compound & case & functional & remark & result \\
\hline
near-interfacial V_O defect with one N atom added, a-Al$_2$O$_3$ on a-InGaZnO$_4$ & 6.6 Å into the amorphous InGaZnO4 from interface 2 & HSE06 & one site in one model; a lower structure may be missing; includes a wider rearrangement of the stack; an unsure charge correction; its depth differs with its charge; not checked against measurements & binding energy of N relative to a free N atom (positive if bound), charge state +2 before and after binding 1.82 eV \\
near-interfacial V_O defect with one N atom added, a-HfO$_2$ on a-InGaZn$_4$O$_7$ & 0.2 Å into the amorphous HfO2 from interface 1 & HSE06 & one site in one model; includes a wider rearrangement of the stack; not checked against measurements & binding energy of N relative to a free N atom (positive if bound), charge state +1 before and after binding 5.13 eV \\